Calculated properties

Q: What does RPBE ΔSCF on r2SCAN+rVV10 geometries give for a C atom (bonded to O and 2 C, and to Si of the surface) of intact adsorbed acetone on bare CoSi2(111), ending in a Si-Co-Si trilayer (coverage 0.91 per nm²) (remark: not checked against measurements; a bond of the surface opens)?
A: The core-level C 1s binding-energy shift (relative to C bonded to O and 2 C in gaseous acetone, after adding the adsorbate-free surface's work function) is -3.32 eV.

Task: estimate the HSE06 ΔSCF on r2SCAN+rVV10 geometries result for a C atom (in C5H9O2; bonded to H, O and 2 C) of reacted acetylacetone (enol) (turned into C5H9O2 (with H from the slab, on Si)) on H/Si(100)-(2×1) (1 ML, one H per dimer atom) (surface concentration Γ = 0.85 nm⁻²) (remark: not checked against measurements; other products may be lower).
Answer: ΔBE(C 1s) vs. C bound to O and 2 C in Hacac(g), with bonds of 1.25, 1.43 and 1.50 Å to heavy atoms -2.06 eV